Simulation summary

Pt6Co5Si in Cmmm, orthorhombic by r2SCAN → average volume per atom 13 Å³/atom